DFT results

AlIn$_8$Mg$_2$ in P4/mmm, No. 123
functional: r²SCAN
formation energy: -0.01 eV/atom

AgPd$_3$Zr$_6$Hf$_2$ in P4/mmm, No. 123
functional: r²SCAN
principal component of the electric field gradient at the hafnium site: 5.99 ×10²¹ V/m²
η of the EFG at Hf: 0.00
Hf NQCC (absolute value): 488 MHz
maximum hafnium nuclear quadrupole resonance (NQR) frequency: 105 MHz
principal component of the electric field gradient at the silver site: -6.46 ×10²¹ V/m²
η of the EFG at Ag: 0.00

C$_{12}$H$_{15}$NO in P2$_1$, No. 4
functional: r²SCAN+rVV10
energy spacing of the two uppermost valence bands: 0.00 eV

FeSnB$_2$O$_6$ in P$\bar{1}$, No. 2
functional: r²SCAN+U
average volume of iron atoms by Bader partitioning: 9.6 Å3
average volume of tin atoms by Bader partitioning: 9.7 Å3
average volume of boron atoms by Bader partitioning: 1.5 Å3
average volume of oxygen atoms by Bader partitioning: 12.7 Å3